Calculated properties

Task: estimate the r2SCAN result for a vacancy of O in HfZrO4 [Pc] (polar orthorhombic phase, Hf and Zr in alternate (001) planes, charge 0, on the O site with 2 Hf at 2.12 to 2.24 Å and 2 Zr at 2.15 to 2.26 Å, atom: Hf with 6 O at 2.05 to 2.22 Å, 2.1 Å from the defect) (remark: the vacancy's electrons may be shared out unevenly).
Answer: ground-state q<sub>Bader</sub>(Hf) 2.39 e and change in Hf Bader charge relative to the perfect crystal -0.27 e

Q: What does r2SCAN+rVV10 give for polar orthorhombic (Pca21) Hf<sub>0.5</sub>Zr<sub>0.5</sub>O<sub>2</sub> with Y on 6.25% of the cation sites and Ta on 6.25% of the cation sites ((001) film at +2% biaxial strain, one quasi-random Hf14Zr14Y2Ta2O64 cell)?
A: The average Bader charge of Y is 2.26 e, the average Bader charge of Hf is 2.73 e, the average Bader charge of Zr is 2.69 e, the average Bader charge of Ta is 3.03 e and the average Bader charge of O is -1.35 e.

Task: estimate the PBEsol result for a cluster of 6 W atoms on adsorbate-free Si(100) in the p(2×2) buckled-dimer reconstruction (unreacted with the surface) (remark: the same calculation in r2SCAN+rVV10 missed its lab check; an atom lies within the surface; rests on an intact structure that is metastable against reacting with the surface; the flat form isn't level).
Answer: energy of the heaped or upright form less the flat-lying form -1.52 eV

Q: What does r2SCAN give for an O atom (bonded to 2 In and 1 Ga at 1.86 to 2.07 Å) in amorphous indium gallium zinc oxide with an atomic ratio of In:Ga:Zn = 1:2:1 (defect-free, quenched sample 4) (remark: such values missed their lab check; a learned potential made the glass)?
A: The ¹⁷O C_Q is 5.19 MHz and the η (EFG) is 0.54.

Q: What does r2SCAN give for a Ga atom (bonded to 4 O; 3.67 Å from the defect) at an O vacancy holding one H (charge -1; as H on metal; the missing O was bonded to 1 In and 2 Ga; nearest metals Ga at 1.9 Å, In at 2.0 Å, Ga at 2.4 Å, Ga at 3.4 Å and Ga at 3.6 Å) in indium gallium oxide (amorphous, 1 In per 5 Ga) (remark: not checked against measurements; a learned potential made the glass; metals trap two of the electrons, and in HSE06 such forms are almost never as stable as charge +1; without the cell's charged background, about 0.2 eV higher per unit of positive charge; with the core hole its sign may differ)?
A: The Ga 1s binding energy shift in the initial-state approximation, relative to the Ga mean in the pristine film is -0.21 eV and the Ga 1s binding energy shift in the initial-state approximation, relative to the same atom without the defect is 0.03 eV.

Q: What does LAK + defect scattering theory give for Ir<sub>Ni</sub> in nickel monosilicide (NiSi) [Pnma] (remark: not checked against measurements)?
A: The orientationally averaged specific residual resistivity (dilute limit) is 5.59 μΩ cm per at.%.

Task: estimate the r2SCAN+rVV10 result for antipolar orthorhombic Pbca HfO<sub>2</sub> with a strontium cation fraction of 9.38% and a compensating oxygen-vacancy concentration of 4.69% of O sites (stress-free, one quasi-random Hf29Sr3O61 cell).
Answer: cell volume normalised by the number of cation sites 33.94 Å³

Q: What does ωB97M-V//ωB97X-D3(BJ) give for gas-phase negative ion formation via e⁻ + ReOBr → ReO + Br⁻ (remark: not checked against measurements; a ground state's spin is unsure; lacks the spin-orbit correction)?
A: The 0 K thermochemical threshold energy is 0.61 eV.

Task: estimate the r2SCAN+rVV10 result for Hf<sub>0.5</sub>Zr<sub>0.5</sub>O<sub>2</sub> in the polar orthorhombic phase (space group Pca2_1, No. 29) with uncompensated V_O on 1.56% of O sites ((001) film at -2% biaxial strain, one quasi-random Hf16Zr16O63 cell, uniform polarization reversal with oxygen crossing the cation planes, through Pbcm) (remark: not checked against measurements).
Answer: energy barrier to polarisation reversal, ΔE<sub>b</sub> 123.2 meV per formula unit, energy difference between the reversed and initial states at fixed dopant positions 0.1 meV per formula unit and spontaneous polarization P<sub>s</sub> (half the switched charge along c) 65.3 μC/cm²

Q: What does RPBE//r2SCAN+rVV10 give for the reaction Cl* + H* → HCl(g) (recombinative desorption) at the two atoms of one dimer (Si-Cl and Ge-H) on otherwise adsorbate-free Si(001)-(2×1) (2.36 nm² cell) (remark: not checked against measurements)?
A: The reaction energy to the separated products is 1.82 eV.

Task: estimate the BEEF-vdW on rescaled rev-vdW-DF2 geometries result for Cl substituting for one Co atom at a depth of 3.8 Å in Si-terminated CoSi<sub>2</sub>(111) (remark: the same calculation in rev-vdW-DF2 missed its lab check on pure metals; the thin clean slab is slightly more stable with its upper planes slid).
Answer: substitution energy with Cl referenced to HCl(g) − ½ H<sub>2</sub>(g) and Co to ferromagnetic bulk Co 4.06 eV

Q: What does optB88-vdW//rev-vdW-DF2 give for the reaction Al(N(CH3)2)3* + TiCpCl3* → Al(N(CH3)2)3Cl* + TiCpCl2* on Al-terminated Al3Ti(110) (remark: the same calculation in rev-vdW-DF2 missed its lab check)?
A: The E<sub>a</sub> relative to separately adsorbed reactants is 0.93 eV.

Q: What does PBEsol give for the coincidence interface of Al(111) with Al-terminated α-Al2O3(0001) (matched at 3:1 surface cells, rotated by 30°, Al2O3 strained by 2.8% and 2.8%) (remark: the same calculation in r2SCAN missed its lab check; an idealized interface)?
A: The thermodynamic work of adhesion is 0.96 J/m^2 and the ideal work of separation, with no transfer of interfacial atoms between the faces is 1.56 J/m^2.

Task: estimate the ωB97M-V//ωB97X-D3(BJ) result for the gas-phase dissociation Ru(CO)2(PF3) → Ru(CO)2 + PF3 (remark: not checked against measurements).
Answer: 0 K bond dissociation energy 1.53 eV

Q: What does PBEsol at r2SCAN's lattice give for Sn on Hf's site next to interstitial H in monoclinic HfO2 [P21/c] (charge +1, C1 symmetry, local vibrational mode: the highest of 2, mainly a stretch of O-H)?
A: The harmonic wavenumber ν̃ is 3305 1/cm.

Task: estimate the optB88-vdW//rev-vdW-DF2 result for the reaction CoCp(CO)* → Co(CO)* + (Cp)* on Al/Co-terminated CoAl(110) (remark: the same calculation in rev-vdW-DF2 missed its lab check; DFT didn't follow the whole path).
Answer: activation barrier relative to the adsorbed reactant 1.32 eV

Q: What does r2SCAN ΔSCF give for a metal with a share of the trapped electrons at an O vacancy holding one H (charge -1; with two electrons trapped on metals) in amorphous indium gallium zinc oxide with an atomic ratio of In:Ga:Zn = 3:1:2 (remark: not checked against measurements; a learned potential made the glass; without the cell's charged background, about 0.2 eV higher per unit of positive charge; most sites may ionize in a larger cell; some sites include a lasting rearrangement of the glass; most sites are probably less stable than at charge +1)?
A: The mean In 3d core-level binding-energy shift over 16 In sites (relative to the In mean in the defect-free film) is -0.37 eV, the lowest shift in In 3d core-electron binding energy (ΔCEBE) among 16 indium sites, measured from the indium mean in the defect-free film is -1.23 eV, the In 3d core-level shift (CLS) from the mean In 3d BE of the defect-free film, maximum across the 16 sites that are In is 0.14 eV, the ΔE<sub>B</sub>(In 3d) relative to the In average in the defect-free film (mean of the 6 sites coordinated to 3 O) is -0.46 eV, the ΔE<sub>B</sub>(In 3d) relative to the In average in the defect-free film (mean of the 4 sites coordinated to 4 O) is -0.24 eV and the ΔE<sub>B</sub>(In 3d) relative to the In average in the defect-free film (mean of the 4 sites coordinated to 5 O) is -0.33 eV.

Q: What does HSE06 give for Mo<sub>Al</sub> in Al7 B1 N8 [Cm] (an ordered alloy, on the 4b site with 4 N neighbours at a mean 1.90 Å) (remark: less sure for a partly filled d or f shell; a charge may not be stable; the carriers may be the host's own; the host's gap may be too narrow)?
A: The trap level E<sub>t</sub> − E<sub>v</sub> (-2/-3) is 5.00 eV and the trap depth E<sub>c</sub> − E<sub>t</sub> (-2/-3) is 0.06 eV.

Task: estimate the B3LYP-D4/C-PCM result for the reaction of H<sub>3</sub>PO<sub>4</sub> with Si(OH)<sub>3</sub>–NHSi(CH<sub>3</sub>)<sub>3</sub> (model compound for SiCN) that cleaves the Si–N linkage in aqueous solution (3 further explicit waters, etchant at 1 mol/L, associative path) (remark: this method missed its lab check; ωB97M-V's Si-N barriers are far below those from measured etch rates).
Answer: free energy difference at 25 °C between the two points that fix the ωB97M-V barrier (upper minus lower) 16.6 kJ mol⁻¹

Task: estimate the unimolecular rate theory on r2SCAN-D4//PBE0-D3(BJ) result for gaseous Al(hfac)I2 (10 Pa in 100 Pa of N2, hfac: hexafluoroacetylacetonate) (remark: the same calculation in ωB97M-V missed its lab check on main-group rates).
Answer: log k upper limit (base 10, k in s⁻¹) for total one-step unimolecular decomposition at 100 °C -21.7, log k upper limit (base 10, k in s⁻¹) for total one-step unimolecular decomposition at 200 °C -13.6, log k upper limit (base 10, k in s⁻¹) for total one-step unimolecular decomposition at 300 °C -8.3, log k upper limit (base 10, k in s⁻¹) for total one-step unimolecular decomposition at 400 °C -4.5 and temperature at which the maximum estimate of the total one-step unimolecular dissociation rate reaches 0.01 s⁻¹ 490 °C

Task: estimate the PBEsol result for polar o-Hf<sub>0.5</sub>Zr<sub>0.5</sub>O<sub>2</sub> with 3.12% of the cations replaced by Ca and 1.56% of the O sites left vacant as compensation (clamped to the polar phase's (111) plane at +1% biaxial strain, in its own lowest orientation, one quasi-random Zr16Hf15CaO63 cell) (remark: not checked against measurements).
Answer: total energy difference with respect to the Pca2_1 ferroelectric film 0.0 meV per formula unit

Task: estimate the r2SCAN+rVV10 result for B-doped wurtzite Al<sub>0.67</sub>Sc<sub>0.33</sub>N with B on 16.7% of cation sites ((0001) film at +3% biaxial strain, one quasi-random Al24Sc16B8N48 cell).
Answer: average Bader charge of Al 2.49 e, average Bader charge of Sc 1.90 e, average Bader charge of B 2.25 e and average Bader charge of N -2.26 e

Task: estimate the r2SCAN+rVV10//rev-vdW-DF2 result for the reaction cyclo[CH2CH2CH2CH2CH2]* → cyclo[CH2CH2CH2CH2CH]* + H* on Si-terminated C54-TiSi2(111) (remark: not checked against measurements).
Answer: reaction energy E<sub>rxn</sub>, non-interacting separate adsorbates 0.01 eV

Task: estimate the PBEsol result for pseudomorphic rhodium on a bare TiN (100) surface (remark: the same calculation in r2SCAN+rVV10 missed its lab check on wetting).
Answer: per-atom energy of deposited monolayer 1 relative to the unstrained bulk metal (negative if the film wets the substrate) 1.14 eV, incremental formation energy per atom of layer 2 vs. unstrained bulk metal 0.39 eV, incremental formation energy per atom of layer 3 vs. unstrained bulk metal 0.18 eV, γ(1 ML/substrate) − γ(bare substrate), with μ<sub>metal</sub> = E<sub>bulk</sub> 2.04 J/m^2 and monolayer binding energy per adatom, relative to atoms in vacuum, for the first ML (> 0 if bound) 5.54 eV

Task: estimate the transition-state theory on r2SCAN+rVV10 result for FC6H4NH2 adsorbed on amorphous SiO<sub>2</sub> surface with an OH density of 4.1 nm⁻² (1.45 nm² cell) (remark: not checked against measurements; one patch of a glass that a learned potential made; the slab has a lower form).
Answer: Arrhenius E<sub>a</sub> for molecular desorption at 250 °C 1.05 eV, log10(A<sub>des</sub> / s⁻¹) for molecular desorption at 250 °C 18.4, 150 °C rate constant for desorption as the intact molecule, as log10(k/s⁻¹) 5.8, 250 °C rate constant for desorption as the intact molecule, as log10(k/s⁻¹) 8.2, 350 °C rate constant for desorption as the intact molecule, as log10(k/s⁻¹) 9.8 and 450 °C rate constant for desorption as the intact molecule, as log10(k/s⁻¹) 11.0

Q: What does LDA give for Hf<sub>0.5</sub>Zr<sub>0.5</sub>O<sub>2</sub> in the polar orthorhombic Pca2_1 structure with Gd replacing 6.25% and Sc replacing 6.25% of the cations, charge-balanced by vacancies on 3.12% of the O sites (stress-free, one quasi-random Hf14Zr14Gd2Sc2O62 cell) (remark: not checked against measurements; the polar phase is strongly distorted)?
A: The isotropic aggregate bulk modulus, (K<sub>V</sub> + K<sub>R</sub>)/2 is 205 GPa and the G<sub>VRH</sub> is 87 GPa.

Task: estimate the r2SCAN with HSE06 band edges result for interstitial Mo in zinc-blende CdS [F-43m] (with the pure elements as reservoirs) (remark: a lower state may be missing; an unsure finite-size correction; not checked against measurements).
Answer: E<sub>form</sub> (E<sub>F</sub> at midgap) 2.79 eV and most stable charge state with the Fermi level at midgap 3 e

Q: What does rev-vdW-DF2//r2SCAN+rVV10 give for pinacolborane adsorbed on clean Cu(111) surface (0.88 nm² cell) (remark: this method missed its lab check on desorption)?
A: The molecular ΔE<sub>ads</sub> (negative for binding) is -0.47 eV.

Task: estimate the optB88-vdW//r2SCAN+rVV10 result for the reaction N-H* + Hf(NMe2)4 → N-Hf(NMe2)3* + HNMe2 (Hf(NMe2)4 = tetrakis(dimethylamido)hafnium) at a full inhibitor layer of acetylacetone (enol) (bound by Hacac + NH2* → C5H7O2* + NH3; 3.4 per nm²), less one molecule per cell, on a-Si<sub>3</sub>N<sub>4</sub> with 4.3 NH<sub>2</sub>/nm² and 4.3 NH/nm² (1.16 nm² cell) (remark: not checked against measurements; its edge-sharing tetrahedra may be unusually reactive; one patch of a glass that a learned potential made; the slab has a lower form).
Answer: E<sub>TS</sub> − E(separated reactants) 0.98 eV, activation barrier from the adsorbed state 2.20 eV, change in transition-state energy due to the inhibitor (inhibited − uninhibited, most favorable site on each) 1.92 eV, energy change of reaction from isolated reactants to adsorbed products 0.54 eV and overall reaction energy, separated reactants to separated products 0.55 eV

Q: What does rev-vdW-DF2 give for the reaction NH3* + Br* → NH2* + HBr* on Mo(321) (remark: not checked against measurements)?
A: The reaction energy E<sub>rxn</sub>, non-interacting separate adsorbates is 1.42 eV.

Q: What does RPBE-D3//r2SCAN+rVV10 give for Ru(EtCp)2 adsorbed on hydroxylated anatase TiO2(001), with 4.7 terminal OH per nm² (coverage 0.78 per nm², intact) (remark: not checked against measurements; the real surface's reconstruction is left out)?
A: The binding energy to the surface (negative if bound) is -1.18 eV.

Q: What does RPBE ΔSCF on r2SCAN+rVV10 geometries give for a Ti atom (bonded to 4 I) of gaseous titanium tetraiodide (TiI4) (isolated molecule) (remark: its calibration, in a metal, may not carry over; less sure for a transition metal in a compound)?
A: The Ti 2p3/2 binding energy (referenced to the vacuum level, calibrated to one measured line) is 462.77 eV.